When EtOH adsorbed on bare tetragonal SrTiO3(001), SrO-ended (coverage 0.83 per nm², reacted: split into C2H5O (on Sr) and H (on O), 1 O-H bond opened) is calculated with ωB97M-V//r²SCAN+rVV10 (remark: not checked against measurements; the real surface's reconstruction is left out), the reactive chemisorption energy, gas-phase reference (negative = exothermic) is -1.60 eV. When an interstitial silicon atom in alpha-quartz germanium oxide (with the pure elements as reservoirs) is calculated with hybrid DFT (HSE06) (remark: a lower state may be missing; the guest may have taken a host atom's site; not checked against measurements), the energy of defect formation with the Fermi level at the gap centre is -1.96 eV and the formation energy (charge +3, Fermi level at VBM) is -8.94 eV. We ran r²SCAN-D4/SMD//B3LYP-D4 on HF-mediated Si–O bond scission in the SiO2 model cluster SiF3-OSi(OH)3 in water (2 further explicit waters, etchant at 1 mol/L, associative path) (remark: this method missed its lab check) and found that its G(reactant complex) − G(separated reactants) at 25 °C is 12.0 kJ mol⁻¹, its G_rel of the Si–F bond-forming, H-transfer transition state TS1 (25 °C, zero at separated reactants) is 22.4 kJ mol⁻¹, its relative free energy ΔG of the adduct IM1 at 25 °C (separated reactants taken as zero) is -5.4 kJ mol⁻¹, its free energy of the second transition state (Si–O bond formation and hydrogen transfer) with respect to the isolated reactants at 25 °C is 32.7 kJ mol⁻¹, its ΔG of the second intermediate vs. separated reactants (adduct, 25 °C) is 4.0 kJ mol⁻¹ and its Gibbs free energy change from the isolated reactants to the third transition state (coupled Si-O cleavage and H transfer) at 25 °C is 15.5 kJ mol⁻¹. When rhodium interstitial in amorphous Al2SiO5 (charge 0, mean over cells) is calculated with DFT (r2SCAN) (remark: a learned potential made the glass), the Bader charge of Rh at the start of migration is -0.06 e, the total magnetization at the starting point of the migration path is 1 Bohr magnetons, the minimum Rh–neighbour separation at the beginning of the migration path is 2.10 angstrom and the E_strain(IS) of the amorphous host, migration is 0.87 eV.